DFT results

Ge substituting for As in Sr2Ru2As2N [C2/m] (1 in 8) was studied in r2SCAN+SOC, where its density of states within about 0.4 eV of the Fermi level equals 0.475 states/eV per atom. the La-Au-Al compound LaAuAl2 [C2/m, monoclinic] was studied in DFT (PBEsol), where its density of states within about 0.4 eV of the Fermi level equals 0.529 states/eV per atom.